* cubic RhPdCa2 in Fm-3m, No. 225, keeping the Ca2PdAu lattice: LDA (remark: doubtful) Fermi velocity averaged over the Fermi surface 6.738 10⁵ m/s
* AuPbAs in P3m1, on the lattice of AuSbAs: r²SCAN (remark: doubtful) Fermi velocity averaged over the Fermi surface 9.909 10⁵ m/s
* tetragonal ZnTaSi2 in P4/mmm, No. 123: r2SCAN+rVV10 (remark: doubtful) Fermi velocity averaged over the Fermi surface 5.549 10⁵ m/s
* tetragonal Ga2AgV in P4/mmm, No. 123: WC (remark: doubtful) Fermi velocity averaged over the Fermi surface 3.931 10⁵ m/s
* tetragonal Ga2AgNb in P4/mmm, No. 123: vdW-DF3-opt1 (remark: doubtful) Fermi velocity averaged over the Fermi surface 5.572 10⁵ m/s
* cubic Zr3Te in Pm-3m, No. 221: MS0 (remark: doubtful) Fermi velocity averaged over the Fermi surface 3.674 10⁵ m/s
* omega-Ti, [1-100] axis strained uniaxially by -2.4%: GGA-PBEsol Fermi velocity averaged over the Fermi surface 2.338 10⁵ m/s, strain energy 4.783 meV atom⁻¹, uniaxial stress (tension positive) -3.878 GPa
* cubic SnAg2Ca in Fm-3m, No. 225: LDA (remark: doubtful) Fermi velocity averaged over the Fermi surface 9.223 10⁵ m/s